According to r2SCAN+rVV10, a 2-atom Mn cluster on bare TiN(100) (lowest form found, unreacted with the surface) (remark: this method missed its lab check) has an energy per atom to break the cluster up completely into isolated adatoms on the surface of 0.44 eV, an adatom detachment energy (one atom, final state an isolated adatom) of 0.88 eV and a cluster binding energy per atom with respect to atoms in vacuum (> 0 if bound) of 2.04 eV. At the r2SCAN+rVV10 level, the clean ZrN(100) surface with an adsorbed Ti_3 cluster (most favorable adsorption geometry found, cluster unreacted with the surface) (remark: this method missed its lab check) shows an energy per atom to break the cluster up completely into isolated adatoms on the surface of 0.67 eV, an adatom detachment energy (one atom, final state an isolated adatom) of 1.00 eV, a per-atom energy with the bulk metal as zero of 1.05 eV and a cluster binding energy per atom with respect to atoms in vacuum (> 0 if bound) of 3.83 eV. At the r2SCAN+rVV10 level, the clean RuO<sub>2</sub>(110) surface with an adsorbed Mo_4 cluster (most favorable adsorption geometry found, cluster unreacted with the surface) (remark: this method missed its lab check; rests on an intact structure that is metastable against reacting with the surface; the slab's magnetism may be an artefact; the flat form isn't level) shows an energy per atom to break the cluster up completely into isolated adatoms on the surface of 0.83 eV, an adatom detachment energy (one atom, final state an isolated adatom) of 0.57 eV, a per-atom energy with the bulk metal as zero of 0.87 eV and a cluster binding energy per atom with respect to atoms in vacuum (> 0 if bound) of 5.12 eV. According to r2SCAN+rVV10, 2-atom nickel cluster on the (111) surface of silver (most favorable adsorption geometry found, cluster unreacted with the surface) (remark: this method missed its lab check) has an energy per atom to break the cluster up completely into isolated adatoms on the surface of 0.27 eV, an adatom detachment energy (one atom, final state an isolated adatom) of 0.54 eV, a per-atom energy with the bulk metal as zero of 1.97 eV and a cluster binding energy per atom with respect to atoms in vacuum (> 0 if bound) of 2.88 eV. According to rev-vdW-DF2, a 2-atom In nanocluster on the hydroxylated α-Al<sub>2</sub>O<sub>3</sub>(0001) surface carrying 15.3 bridging OH per nm² (most favorable adsorption geometry found, cluster unreacted with the surface) (remark: the same calculation in r2SCAN+rVV10 missed its lab check) has an energy per atom to break the cluster up completely into isolated adatoms on the surface of 0.30 eV, an adatom detachment energy (one atom, final state an isolated adatom) of 0.61 eV and a cluster binding energy per atom with respect to atoms in vacuum (> 0 if bound) of 1.18 eV. According to DFT-PBEsol, a 2-atom Ru cluster on bare Si(100), with buckled dimers (p(2×2)) (lowest form found, including any reaction with the surface) (remark: the same calculation in r2SCAN+rVV10 missed its lab check; it reacts with the surface, and a lower structure may well be missing) has an energy per atom to break the cluster up completely into isolated adatoms on the surface of 0.77 eV, a per-atom energy with the bulk metal as zero of 0.89 eV and a cluster binding energy per atom with respect to atoms in vacuum (> 0 if bound) of 6.88 eV. According to r2SCAN+rVV10, 2-atom tungsten cluster on the (111) surface of aluminum (lowest-energy motif found, surface reactions not excluded) (remark: this method missed its lab check; includes a reaction with the surface) has an energy per atom to break the cluster up completely into isolated adatoms on the surface of 1.36 eV, an adatom detachment energy (one atom, final state an isolated adatom) of 2.71 eV, a per-atom energy with the bulk metal as zero of 3.34 eV and a cluster binding energy per atom with respect to atoms in vacuum (> 0 if bound) of 5.01 eV. At the HSE06+D3(BJ)//r2SCAN+rVV10 level, a cluster of 4 Ti atoms on a single layer of 1T-HfS<sub>2</sub> (most favorable adsorption geometry found, cluster unreacted with the surface) (remark: the same calculation in r2SCAN+rVV10 missed its lab check) shows an energy per atom to break the cluster up completely into isolated adatoms on the surface of -0.26 eV, a cluster binding energy per atom with respect to atoms in vacuum (> 0 if bound) of 3.74 eV and a dissociation energy into adsorbed 2-atom and 2-atom clusters of -0.65 eV. At the HSE06+D3(BJ)//r2SCAN+rVV10 level, a 6-atom Ru cluster on a single sheet of h-BN (most favorable adsorption geometry found, cluster unreacted with the surface) (remark: the same calculation in r2SCAN+rVV10 missed its lab check; the program warned about an electronic state) shows an energy per atom to break the cluster up completely into isolated adatoms on the surface of 2.15 eV, a cluster binding energy per atom with respect to atoms in vacuum (> 0 if bound) of 2.92 eV and a dissociation energy into adsorbed 4-atom and 2-atom clusters of 4.85 eV. According to r2SCAN+rVV10, a 3-atom Pt cluster on monolayer WSe2 (lowest form found, unreacted with the surface) (remark: this method missed its lab check) has an energy per atom to break the cluster up completely into isolated adatoms on the surface of 0.80 eV, an adatom detachment energy (one atom, final state an isolated adatom) of 1.95 eV, a per-atom energy with the bulk metal as zero of 2.64 eV and a cluster binding energy per atom with respect to atoms in vacuum (> 0 if bound) of 3.47 eV. At the RPBE level, a 4-atom Ti cluster on bare TaC(100) (lowest form found, unreacted with the surface) (remark: the same calculation in r2SCAN+rVV10 missed its lab check; its magnetic state differs between methods) shows an energy per atom to break the cluster up completely into isolated adatoms on the surface of 0.92 eV, an adatom detachment energy (one atom, final state an isolated adatom) of 1.79 eV, a per-atom energy with the bulk metal as zero of 0.54 eV, a cluster binding energy per atom with respect to atoms in vacuum (> 0 if bound) of 4.27 eV and a dissociation energy into adsorbed 2-atom and 2-atom clusters of 1.68 eV. At the DFT-PBEsol level, a 5-atom cluster of tin on an α-cristobalite SiO<sub>2</sub>(101) slab terminated with 4.9 single silanols nm⁻² (most favorable adsorption geometry found, cluster unreacted with the surface) (remark: the same calculation in r2SCAN+rVV10 missed its lab check) shows an energy per atom to break the cluster up completely into isolated adatoms on the surface of 2.04 eV, an adatom detachment energy (one atom, final state an isolated adatom) of 2.55 eV and a dissociation energy into adsorbed 3-atom and 2-atom clusters of 4.14 eV. According to RPBE, 4-atom bismuth cluster on the (110) surface of tantalum (most favorable adsorption geometry found, cluster unreacted with the surface) (remark: the same calculation in r2SCAN+rVV10 missed its lab check) has an energy per atom to break the cluster up completely into isolated adatoms on the surface of 0.03 eV, an adatom detachment energy (one atom, final state an isolated adatom) of 0.03 eV, a cluster binding energy per atom with respect to atoms in vacuum (> 0 if bound) of 3.64 eV and a dissociation energy into adsorbed 2-atom and 2-atom clusters of 0.05 eV. According to DFT-PBEsol, Rh_5/θ-TaN(0001) with 1 ML NH occupying the next N sites (most favorable adsorption geometry found, cluster unreacted with the surface) (remark: the same calculation in r2SCAN+rVV10 missed its lab check; an idealized termination) has an energy per atom to break the cluster up completely into isolated adatoms on the surface of 1.36 eV, a per-atom energy with the bulk metal as zero of 2.65 eV and a cluster binding energy per atom with respect to atoms in vacuum (> 0 if bound) of 4.02 eV. According to RPBE, 6-atom ruthenium cluster on the (110) surface of tungsten (most favorable adsorption geometry found, cluster unreacted with the surface) (remark: the same calculation in r2SCAN+rVV10 missed its lab check) has an energy per atom to break the cluster up completely into isolated adatoms on the surface of 0.00 eV, an adatom detachment energy (one atom, final state an isolated adatom) of -0.06 eV, a per-atom energy with the bulk metal as zero of -0.15 eV, a cluster binding energy per atom with respect to atoms in vacuum (> 0 if bound) of 6.13 eV, a dissociation energy into adsorbed 4-atom and 2-atom clusters of 0.10 eV and a dissociation energy into adsorbed 3-atom and 3-atom clusters of 0.05 eV. According to r2SCAN+rVV10, the Cu_n cluster (n = 3) on Si<sub>0.5</sub>Ge<sub>0.5</sub>(100)-(2×1) precovered with one H per dimerized surface atom (most favorable adsorption geometry found, cluster unreacted with the surface) (remark: this method missed its lab check; an atom lies within the surface; includes the cost of raising sunken adatoms to the surface; rests on an intact structure that is metastable against reacting with the surface; the flat form isn't level) has an energy per atom to break the cluster up completely into isolated adatoms on the surface of 0.50 eV and an adatom detachment energy (one atom, final state an isolated adatom) of 0.70 eV.